[r2SCAN ΔSCF on r2SCAN+rVV10 geometries] OH-terminated m-HfO2(001) (7.6 bridging OH nm⁻²), C atom (bonded to 2 H, C and S) of intact adsorbed EtSH, coverage 0.95 per nm² (remark: its lab check passed, but had no case like this): binding energy Eb of the carbon 1s level with respect to the vacuum level of the surface without adsorbates (calibrated to one measured line) = 290.88 eV